DFT results

When an O vacancy with added H and OH near the interface of GeO2 on Ge(001) (0.4 angstroms inside the GeO₂ (amorphous) from interface 1) is calculated with HISS (remark: one site in one model; a lower structure may be missing; not checked against measurements), the binding energy (positive if bound) relative to a free H atom and a free OH radical (charge +2 before and after) is 6.50 eV, the binding energy (positive if bound) relative to a free H atom and a free OH radical (charge +1 before and after) is 5.23 eV, the binding energy (positive if bound) relative to a free H atom and a free OH radical (charge 0 before and after) is 6.07 eV, the binding energy (positive if bound) relative to a free H atom and a free OH radical (Fermi level at the VBM of Ge) is 6.22 eV, the binding energy (positive if bound) relative to a free H atom and a free OH radical (Fermi level at mid-gap of Ge) is 6.07 eV and the binding energy (positive if bound) relative to a free H atom and a free OH radical (Fermi level at the CBM of Ge) is 6.07 eV.